Compound	Symmetry	System	Functional	Volume per atom [Å³ per atom]
BeAg2SnTe4	I-42m	-	PBEsol	29.4
CdZnSn	P63mc, No. 186	-	PET-MAD-S 1.6 (machine-learned potential)	22.3
La2InGa3Al4	Amm2	-1.6% uniaxial strain along [001]	PBEsol	20.7
Ga5Al2SbAs6	R3m, No. 160	+3% uniaxial strain parallel to [11-20]	HISS+SOC	23.7